Calculated properties

We ran r2SCAN+rVV10 on tantalum pentabromide (space group C2/m, no. 12) and found that its m*_DOS (electrons) is 5.9 m0, its Nc at 300 K is 3.6e+20 cm⁻³, its energy separation to the next conduction band is 0.00 eV, its hole mass is 4.1 m0, its mdh* is 3.8 m0 and its effective valence band density of states (300 K) is 1.9e+20 cm⁻³.